Calculated properties

formula & symmetry & theory & atomic volume [Å³/atom] \\
\hline
RbAgIn2Te4 & No. 15 & r2SCAN & 37.9 \\
Ca3Mn2W2O12 & No. 1 & r²SCAN+U & 11.9 \\